Computed values

formula  symmetry  case  theory  remark  result
NiAs-type RhBi  P63/mmc  r2SCAN structure  r2SCAN + Boltzmann transport with a constant relaxation time  this method missed its lab check on Hall coefficients for a constant mean free path; the lattice has imaginary phonons at 295 K in one or more functionals; the mean Hall coefficient's sign depends on the scattering that is assumed  ordinary Hall effect (OHE) coefficient in a weak a-axis magnetic field at 295 K (negative for electrons) 0.384 ×10⁻¹⁰ m³/C; low-field ordinary Hall coefficient RH at 295 K for B ∥ c 1.07 ×10⁻¹⁰ m³/C; ordinary RH at 295 K (low-field limit, directional average, negative if electron-like) 0.612 ×10⁻¹⁰ m³/C
WNiP  P6̄2m  after r2SCAN structural relaxation  r2SCAN + Boltzmann transport with a constant mean free path  this method missed its lab check  ordinary Hall effect (OHE) coefficient in a weak a-axis magnetic field at 295 K (negative for electrons) -4.77 ×10⁻¹⁰ m³/C; low-field ordinary Hall coefficient RH at 295 K for B ∥ c -4.93 ×10⁻¹⁰ m³/C; ordinary RH at 295 K (low-field limit, directional average, negative if electron-like) -4.82 ×10⁻¹⁰ m³/C
LaPt2B  P6222  r2SCAN structure  HSE06 + Boltzmann transport with a constant relaxation time  the same calculation in r2SCAN missed its lab check on Hall coefficients for a constant mean free path; a component's sign depends on the scattering that is assumed  ordinary Hall effect (OHE) coefficient in a weak a-axis magnetic field at 295 K (negative for electrons) -8.77 ×10⁻¹⁰ m³/C; low-field ordinary Hall coefficient RH at 295 K for B ∥ c -29.8 ×10⁻¹⁰ m³/C; ordinary RH at 295 K (low-field limit, directional average, negative if electron-like) -15.8 ×10⁻¹⁰ m³/C
AgAuZn2  Fm-3m  r2SCAN structure  LAK + Boltzmann transport with a constant relaxation time  the same calculation in r2SCAN missed its lab check on Hall coefficients for a constant mean free path  295 K ordinary Hall coeff. (low field, − for electrons, + for holes) 0.529 ×10⁻¹⁰ m³/C
LuB₂C₂  P4/mbm  after r2SCAN structural relaxation  LAK + Boltzmann transport with a constant relaxation time  the same calculation in r2SCAN missed its lab check on Hall coefficients for a constant mean free path  ordinary Hall effect (OHE) coefficient in a weak a-axis magnetic field at 295 K (negative for electrons) -2.34 ×10⁻¹⁰ m³/C; low-field ordinary Hall coefficient RH at 295 K for B ∥ c -2.85 ×10⁻¹⁰ m³/C; ordinary RH at 295 K (low-field limit, directional average, negative if electron-like) -2.51 ×10⁻¹⁰ m³/C
Hf4CuP  P4/mcc  r2SCAN structure  r2SCAN + spin-orbit coupling + Boltzmann transport with a constant relaxation time  the same calculation in r2SCAN missed its lab check on Hall coefficients for a constant mean free path  ordinary Hall effect (OHE) coefficient in a weak a-axis magnetic field at 295 K (negative for electrons) 1.65 ×10⁻¹⁰ m³/C; low-field ordinary Hall coefficient RH at 295 K for B ∥ c 2.58 ×10⁻¹⁰ m³/C; ordinary RH at 295 K (low-field limit, directional average, negative if electron-like) 1.96 ×10⁻¹⁰ m³/C
Ba3Hg10In  Immm  r2SCAN structure, axes a < b < c  r2SCAN + spin-orbit coupling + Boltzmann transport with a constant mean free path  the same calculation in r2SCAN missed its lab check; a component's sign depends on the scattering that is assumed  ordinary Hall effect (OHE) coefficient in a weak a-axis magnetic field at 295 K (negative for electrons) 1.54 ×10⁻¹⁰ m³/C; initial slope dρ_H/dB of the ordinary Hall resistivity for B ∥ b at 295 K (negative if electron-like) 4.38 ×10⁻¹⁰ m³/C; low-field ordinary Hall coefficient RH at 295 K for B ∥ c -0.227 ×10⁻¹⁰ m³/C; ordinary RH at 295 K (low-field limit, directional average, negative if electron-like) 1.90 ×10⁻¹⁰ m³/C
Mg2Au  Pnma  r2SCAN structure, axes b < a < c  r2SCAN + Boltzmann transport with a constant relaxation time  this method missed its lab check on Hall coefficients for a constant mean free path; a component's sign depends on the scattering that is assumed  ordinary Hall effect (OHE) coefficient in a weak a-axis magnetic field at 295 K (negative for electrons) 0.255 ×10⁻¹⁰ m³/C; initial slope dρ_H/dB of the ordinary Hall resistivity for B ∥ b at 295 K (negative if electron-like) 0.449 ×10⁻¹⁰ m³/C; low-field ordinary Hall coefficient RH at 295 K for B ∥ c 1.08 ×10⁻¹⁰ m³/C; ordinary RH at 295 K (low-field limit, directional average, negative if electron-like) 0.594 ×10⁻¹⁰ m³/C